Computed values

Task: estimate the DFT (r2SCAN) result for Mg2As in I4/mmm.
Answer: electrons per atom (filled shells, As 4s) 1.8, band centre from the Fermi level (filled shells, As 4s) -11.41 eV, electrons per atom (filled shells, As 4p) 4.9 and band centre from the Fermi level (filled shells, As 4p) -3.39 eV